First-principles data

compound, symmetry, case, method, workfunction [eV], measured
C40 chromium disilicide(0001) surface, P6_222, 12.6 Å film, PBEsol, 4.29, CrSi2 (P6222): work function 3.7 eV
Al4PtSi(10-10) surface, R-3m, 3.7 Å film, r2SCAN, 4.60, -
BaCo2Ge2, I4/mmm, "(100) surface, 7.9 Å film", r2SCAN, 3.07, -
CuAg4, -, "(001)-oriented film, about 11 Å thick ({103} on the underlying tetragonal axes)", HSE06, 4.06, -
ZrScGe(001) surface, P4/nmm, 22.5 Å film, HSE06, 3.12, -
AgMo6(001) surface, Fmmm, 15.8 Å film, r²SCAN+SOC, 4.60, -
WNb4Ge3(101) surface, I4/mcm, 11.4 Å film, LDA, 4.09, -
NbScSi(100) surface, P4/nmm, 9.6 Å film, r²SCAN+rVV10, 3.84, -